Computed values

Q: What does HSEsol give for the (110) surface of IrRhZnSi in F-43m (8.4 Å film)?
A: The work function Φ is 5.12 eV.

Task: estimate the HISS result for the (010) surface of Ni3AgSn3 in Cm (6.1 Å film).
Answer: work function Φ 4.52 eV

Q: What does LDA give for the (10-10) surface of Cu2Al in P-3m1 (10.7 Å film)?
A: The work function Φ is 4.68 eV.

Task: estimate the r2SCAN+rVV10 result for the (010) surface of NiV2Se4 in C2/m (8.3 Å film).
Answer: work function Φ 5.04 eV

Task: estimate the r²SCAN result for tetragonal ScSmSi(001) surface in I4/mmm, No. 139 (slab thickness = 7.8 Å).
Answer: work function Φ 2.09 eV

Task: estimate the vdW-DF3-opt1 result for monoclinic CoZrScSi2(001) surface in C2/m, No. 12 (slab thickness = 8.2 Å).
Answer: work function Φ 3.64 eV

Task: estimate the LDA result for tetragonal AlCuPt2(100) surface in I4/mmm, No. 139 (slab thickness = 6.0 Å).
Answer: work function Φ 5.28 eV

Q: What does r²SCAN give for the (001) surface of Ta2Mo2C3 in C2/m (5.2 Å film)?
A: The work function Φ is 3.98 eV.

Q: What does r²SCAN give for tetragonal Sn2Nb2ZrHf(100) surface in I4mm, No. 107 (slab thickness = 8.0 Å)?
A: The work function Φ is 4.25 eV.

Q: What does PBEsol give for tetragonal PdY2Ge2(100) surface in P4/mbm, No. 127 (slab thickness = 10.1 Å)?
A: The work function Φ is 3.32 eV.

Q: What does PBEsol give for tetragonal iridium monoboride(100) surface in P4/nmm, No. 129 (slab thickness = 12.8 Å)?
A: The work function Φ is 5.15 eV.

Q: What does HSE06 give for the (110) surface of Ru3PtGeSi3 in P4mm (8.5 Å film)?
A: The work function Φ is 4.86 eV.

Q: What does optPBE-vdW give for tetragonal CuZrGeAs(100) surface in P4/nmm, No. 129 (slab thickness = 3.7 Å)?
A: The work function Φ is 4.74 eV.

Task: estimate the HSE12s result for the (110) surface of MgZrPtAg in F-43m (9.3 Å film).
Answer: work function Φ 3.89 eV

Q: What does PBEsol give for monoclinic NiCoW2(010) surface in C2/m, No. 12 (slab thickness = 8.3 Å)?
A: The work function Φ is 4.17 eV.

Task: estimate the PBEsol result for orthorhombic RhTaGe(010) surface in Pnma, No. 62 (slab thickness = 3.8 Å).
Answer: work function Φ 4.55 eV

Q: What does HSE06 give for the (001) surface of Ti5Ru6Sb in Immm (6.5 Å film)?
A: The work function Φ is 4.64 eV.

Task: estimate the r2SCAN+rVV10 result for monoclinic Pd2PtCo3(100) surface in C2/m, No. 12 (slab thickness = 21.9 Å).
Answer: work function Φ 4.68 eV

Task: estimate the r²SCAN result for orthorhombic NiPt3Co4(010) surface in Immm, No. 71 (slab thickness = 3.7 Å).
Answer: work function Φ 4.97 eV

Task: estimate the r2SCAN+D3(BJ)+SOC result for tetragonal CuTiHf(110) surface in I4mm, No. 107 (slab thickness = 4.3 Å).
Answer: work function Φ 4.03 eV

Task: estimate the r2SCAN+rVV10 result for tetragonal Co2YGe2(100) surface in P4/nmm, No. 129 (slab thickness = 4.0 Å).
Answer: work function Φ 4.21 eV

Task: estimate the PBEsol result for tetragonal SnCu4Au4(001) surface in I4/m, No. 87 (slab thickness = 6.5 Å).
Answer: work function Φ 4.77 eV

Q: What does LDA give for the (11-20) surface of GePbC in P-3m1 (7.7 Å film)?
A: The work function Φ is 4.57 eV.

Task: estimate the vdW-DF result for trigonal WTaTi(11-20) surface in P3m1, No. 156 (slab thickness = 4.5 Å).
Answer: work function Φ 4.09 eV

Task: estimate the HSE06 result for the (110) surface of Ti2ZnAl in P4/mmm (9.9 Å film).
Answer: work function Φ 4.05 eV

Task: estimate the HSE06 result for orthorhombic Ru2LaGeN(100) surface in Cmcm, No. 63 (slab thickness = 7.9 Å).
Answer: work function Φ 3.74 eV

Task: estimate the HSE06 result for the (101) surface of MnFe2Ni3 in P4/mmm (9.5 Å film) (remark: doubtful).
Answer: work function Φ 4.13 eV

Task: estimate the N12 result for a (001)-oriented slab of SnPd2Ca (ca. 11 Å thick, in the ordered crystal's own setting, outermost Ca sites occupied by Cd).
Answer: work function Φ 4.02 eV

Q: What does r²SCAN give for a (111) film of Y2FeGa6 (about 15 Å thick (on the ordered crystal's own axes), with Al for the outermost Ga)?
A: The work function Φ is 4.32 eV.

Task: estimate the r²SCAN result for tetragonal Zr2AsN(110) surface in P4/mmm, No. 123 (slab thickness = 7.6 Å).
Answer: work function Φ 3.45 eV

Q: What does mBEEF give for tetragonal Ru4WTi5(101) surface in P4/mmm, No. 123 (slab thickness = 9.0 Å)?
A: The work function Φ is 3.65 eV.

Task: estimate the PBEsol result for the (100) surface of LaNiGe in P4/nmm (8.4 Å film).
Answer: work function Φ 2.91 eV